DFT results

orthorhombic CsP7 [Pbcm, No. 57] (T/K = 600) was studied in r2SCAN+rVV10, where its cubic forces at classical thermal displacements percent of harmonic equals 23, its four phonon percent of heat carrying phonons scattering equals 31 and its tunnelling percent of conductivity equals 30.
Within r2SCAN+rVV10, monoclinic K2MgSn2S6 [C2/m, No. 12] (T/K = 300) is found to have a cubic forces at classical thermal displacements percent of harmonic of 19, a four phonon percent of heat carrying phonons scattering of 5 and a tunnelling percent of conductivity of 9.
Within r2SCAN+U, tetragonal NiFeTeO6 [P42nm, No. 102] (T/K = 300) is found to have a cubic forces at classical thermal displacements percent of harmonic of 15, a four phonon percent of heat carrying phonons scattering of 3 and a tunnelling percent of conductivity of 3.
Within r2SCAN, monoclinic MoTe2O7 [P21/c, No. 14] (T/K = 300) is found to have a cubic forces at classical thermal displacements percent of harmonic of 14, a four phonon percent of heat carrying phonons scattering of 12 and a tunnelling percent of conductivity of 24.